DFT results

DFT-r2SCAN run on scheelite-type lithium yttrium double molybdate (space group I-4), (1 1 4) face (remark: perhaps lowered by a distortion) finished: E_surf = 0.62 J/m2
DFT-r2SCAN run on Pd2TiIn (space group Fm-3m), (3 3 1) face finished: E_surf = 1.53 J/m2
DFT-r2SCAN run on HfZrO (space group P21/c), (1 1 1) face finished: E_surf = 2.05 J/m2
r2SCAN+rVV10 run on NbI3Cl (space group C2/m), (1 1 -1) face finished: E_surf = 0.10 J/m2
DFT-r2SCAN run on PZT 75/25 (space group P1), (0 1 2) face finished: E_surf = 0.87 J/m2
r2SCAN+U run on manganese(II) aluminate spinel, (1 0 0) face finished: E_surf = 1.50 J/m2
r2SCAN+rVV10 run on LiZn2InTe4 (space group I-42m), (1 1 0) face finished: E_surf = 0.43 J/m2
r2SCAN+U run on Sr2NiTeO6 (space group I4/m), (101) surface finished: E_surf = 1.16 J/m2